DFT results

Cu2ZrSeS2 (space group C2/m) / HSE06 with spin–orbit coupling / undoped carriers of each sign (600 K) 4e+14 per cm³ / undoped carriers of each sign (900 K) 4.7e+16 per cm³
Au3CsSe2 (space group P-3m1), T/K = 300 / r²SCAN+rVV10 / cubic forces at classical thermal displacements percent of harmonic 25 / four phonon percent of heat carrying phonons scattering 31 / tunnelling percent of conductivity 20
ZrS2 (space group P63mc), conduction electrons / r²SCAN with spin–orbit coupling (remark: The undoped crystal's own electrons and holes change the coefficient by 10 μV/K or more up to 10¹⁸ per cm³ at 900 K, and the second set's often at heavier doping and lower temperature too. Those values hang on the gap, and on giving electrons and holes the same relaxation time. r2SCAN usually makes a gap too narrow. HSE06 gives these bands a gap of 1.77 eV) / Seebeck coefficient at 600 K (doping 1e+18 per cm³) -747 μV/K / Seebeck coefficient at 600 K (doping 1e+19 per cm³) -549 μV/K / Seebeck coefficient at 600 K (doping 1e+20 per cm³) -351 μV/K / Seebeck coefficient at 600 K (doping 1e+21 per cm³) -158 μV/K
Cu3AuS2 (space group P1) / r²SCAN with spin–orbit coupling (remark: The undoped crystal's own electrons and holes change the coefficient by 10 μV/K or more up to 10¹⁸ per cm³ at 600 K and up to 10¹⁹ at 900 K, and the second set's often at heavier doping and lower temperature too. Those values, of which some even have their sign reversed, hang on the gap, and on giving electrons and holes the same relaxation time. r2SCAN usually makes a gap too narrow. HSE06 gives these bands a gap of 1.12 eV) / undoped conductivity over relaxation time (300 K) 0.00011 ×10¹⁸ per Ω m s / undoped conductivity over relaxation time (600 K) 0.038 ×10¹⁸ per Ω m s / undoped conductivity over relaxation time (900 K) 0.36 ×10¹⁸ per Ω m s
TiSi2-type TiGe2 / DFT-r2SCAN / mean on site force constant (Ti) 165 N/m / mean on site force constant (Ge) 122 N/m
Sc2Se3O9 (space group P63/m) / DFT-r2SCAN / highest phonon frequency 946 cm-1 / mean phonon frequency 367 cm-1 / Debye temperature of the mean phonon frequency 704 K / widest phonon gap 151 cm-1 / zero point energy 68.3 meV/atom / isochoric specific heat at 298 K 0.559 J/(g K)
Ag2SiSe3 (space group P21/c) / DFT-r2SCAN (remark: without LO-TO splitting) / top optical phonon 461 cm⁻¹
SrLaCuO4 (space group I4mm) / DFT-r2SCAN / energy above hull 0.0 meV/atom / cohesive energy 5.50 eV/atom / density 6.41 g/cm³
ZrCl3 (space group C2/m), T/K = 300 / r²SCAN+rVV10 / frequency below which heat is carried in 100 nm grains (50%) 45 cm-1 / frequency below which heat is carried in 100 nm grains (90%) 120 cm-1
VTi2AlO6 (space group P1) / r²SCAN+U (remark: without LO-TO splitting) / top optical phonon 684 cm⁻¹
ZrMg6S8 (space group Fm-3m), p-type conduction / r²SCAN with spin–orbit coupling / Seebeck coefficient at 600 K (doping 1e+18 per cm³) 734 μV/K / Seebeck coefficient at 600 K (doping 1e+19 per cm³) 535 μV/K / Seebeck coefficient at 600 K (doping 1e+20 per cm³) 339 μV/K / Seebeck coefficient at 600 K (doping 1e+21 per cm³) 156 μV/K
B2AsP (space group I-42d) / DFT-r2SCAN / highest mode slope 6.3 cm-1/GPa / highest mode Gruneisen parameter 1.23 / least Gruneisen parameter of modes from 50 cm-1 0.21 / bulk modulus 155 GPa